Within DFT-PBEsol, a (110) slab of Fe$_{3}$Co$_{3}$Pt$_{2}$Ni$_{2}$ (P4mm, #99) (3.9 Å film) is found to have a near-Fermi-level density of states (DOS, window half-width ≈ 0.2 eV) of 1.093 states/eV per atom, a spin polarization near the Fermi level of -55.05 % and a highest spin moment of any atom of 2.955 μB.
An antimony atom occupying a sulfur lattice site (site 5 of 5) in Sr$_{2}$B$_{2}$S$_{5}$ (P1, #1) (1 in 20) was studied in WC, where its total magnetization of the cell equals 1 μB and its highest spin moment of any atom equals 0.603 μB.
Within DFT-PBEsol, a (11$\bar{2}$0) slab of LuTlS$_{2}$ (R$\bar{3}$m, #166) (7.7 Å film) is found to have a surface energy σ of 0.70 J m⁻².
Within r²SCAN+D3(BJ), a phosphorus atom occupying an oxygen lattice site (site 8 of 8) in HfNbTi$_{2}$O$_{8}$ (Pmm2, #25) (1 in 16) is found to have a substitution energy of 5.75 eV.
Te$_{2}$O$_{3}$Cl$_{2}$ (P$\bar{1}$, #2) was studied in rev-vdW-DF2, where its ΔE$_{f}$ equals -1.00 eV atom⁻¹.
Within DFT-HSE06, a (100) slab of AgCuIn$_{2}$S$_{4}$ (I$\bar{4}$2m, #121) (14.1 Å film) is found to have a surface energy σ of 0.92 J m⁻².
Within DFT-HSE06, an antimony atom occupying a germanium lattice site (site 2 of 2) in La$_{8}$PtGe$_{5}$ (I$\bar{4}$, #82) (1 in 10) (remark: doubtful: it includes the strain energy of another functional's geometry) is found to have a substitution energy of -0.87 eV.
Within rSCAN, Zr$_{3}$MoV$_{2}$Si$_{3}$ (Amm2, #38) is found to have a net magnetization of 0.44 μB/atom.